{"formula": "amorphous indium gallium zinc oxide with an atomic ratio of In:Ga:Zn = 2:1:2", "case": "Zn atom (bonded to 4 O; 3.16 Å from the defect) at an O vacancy (charge +2; the missing O was bonded to 2 In and 2 Zn; nearest metals In at 2.4 Å, Zn at 2.7 Å, In at 2.8 Å, Zn at 3.2 Å and In at 3.6 Å)", "xc": "LAK on r²SCAN geometries", "remark": "such values missed their lab check; a learned potential made the glass; includes a lasting rearrangement of the glass", "C_Q(⁶⁷Zn) [MHz]": 23.9}
{"formula": "amorphous InGaZnO₄", "case": "O atom (bonded to 2 In and 1 Ga; 3.94 Å from the defect) at an O vacancy holding two H (charge +2; as one H on metal and a hydroxyl; the missing O was bonded to 3 In; nearest metals In at 2.0 Å, In at 2.1 Å, In at 2.3 Å, Zn at 3.1 Å and In at 3.2 Å)", "xc": "LAK on r²SCAN geometries", "remark": "such values missed their lab check; a learned potential made the glass; the sign means little, as η is near 1", "¹⁷O C_Q [MHz]": 3.36}
{"formula": "t-Hf₀.₅Zr₀.₅O₂:Y (P42/nmc) with 12.5% Y on the cation sublattice and 3.12% charge-compensating V_O on the O sublattice", "case": "polar-phase (001) in-plane lattice, ε∥ = -2%, this phase in its lowest-energy epitaxial orientation, single quasirandom Hf₁₄Zr₁₄Y₄O₆₂ supercell", "xc": "r²SCAN+rVV10", "calculated density [g/cm^3]": 8.011, "effective polar phonon frequency ω_eff [cm-1]": 256}
{"formula": "polar orthorhombic (Pca21) HfO2 with Pr on 12.5% of the cation sites and compensating vacancies on 3.12% of the O sites", "case": "stress-free, one quasi-random Hf28Pr4O62 cell", "xc": "LDA", "remark": "not checked against measurements; the polar phase is strongly distorted", "mean optical dielectric constant": 5.07}